First-principles data

Within WC, Cs<sub>3</sub>Ag<sub>2</sub>Cl<sub>3</sub>IBr (I-4m2) (remark: doubtful: it includes the strain energy of another functional's geometry) is found to have a formation energy referenced to the I4/mmm phases of Cs<sub>3</sub>Ag<sub>2</sub>Cl<sub>3</sub>Br<sub>2</sub> and Cs<sub>3</sub>Ag<sub>2</sub>Cl<sub>3</sub>I<sub>2</sub> of -0.382 meV/atom.